Computed values

With PET-OMAD-S (machine-learned potential), we obtain for the neutral indium vacancy (V_{In}) in Ge1 In4 La3 (space group I4/mcm) (32-atom simulation cell, with respect to the elemental phases) a formation enthalpy of 0.51 eV.

Calculations on the (010) face of Cd3 Se1 Te4 Zn2 (space group Imm2) (8.8-Å-thick slab) with DFT-r2SCAN yield a surface energy of 0.29 J m-2.

Calculations on the (100) face of Al1 Ga1 La1 Zn2 (space group Imm2) (10.5-Å-thick slab) with DFT-HSE06 (remark: doubtful: it includes the strain energy of another functional's geometry) yield a surface energy of 1.27 J m-2.

Calculations on the (100) face of Al2 Ca1 Te4 (space group I422) (16.0-Å-thick slab) with DFT-HSE06 yield a CBM depth below vacuum of 3.74 eV.

With DFT-r2SCAN, we obtain for Co2 Ge2 Ti1 Zr1 (space group Pmn2_1) an atomic volume of 14.5 Å3/atom.

Calculations on the (110) face of Hf4 N4 V1 (space group I4/m) (14.6-Å-thick slab) with r2SCAN+SOC (remark: doubtful: it includes the strain energy of another functional's geometry) yield a surface energy of 2.89 J m-2.

Calculations on an antimony dopant on a tellurium site (Sb_{Te}) (site 2 of 2) in Ba1 Sr1 Te2 (space group R3m) (1/14 substitution) with DFT-r2SCAN yield a substitution energy of 2.72 eV.

With DFT-r2SCAN, we obtain for a platinum dopant on a ruthenium site (Pt_{Ru}) in B1 Ga2 Ru2 Y1 (space group P4/mmm) (1/8 substitution) a lattice parameter a of 4.148 angstrom, a unit cell dimension c of 5.468 angstrom, an average distance from the dopant site to its 2 nearest neighbors of 2.114 angstrom and a relative change in volume per atom of 0.573 %.

Calculations on CdHg6SeTe6 (space group Imm2) with HSEsol yield a theoretical occupied-unoccupied gap of 0.000 eV.

With MEAM (force field), we obtain for Ni1 V5 (space group Cmmm) (remark: without LO-TO splitting) a highest optical phonon frequency at Γ of 327 1/cm.

With DFT-PBEsol, we obtain for Be1 S1 (space group P4_2/mnm) a strong-absorption edge at α = 10 × 10⁴ cm⁻¹ of 5.250 eV, a spectral reflectance at 589 nm of 18.09 %, a refractive index n (λ = 589 nm) of 2.480, a k at 589 nm of 0.000, a refractive index n (λ = 193 nm) of 3.757 and a k at 193 nm of 1.984.

Calculations on an indium dopant on an iron site (In_{Fe}) in CuAl2-type FeGe2 (1/8 substitution) with DFT-PBEsol yield a substitution energy of 2.50 eV.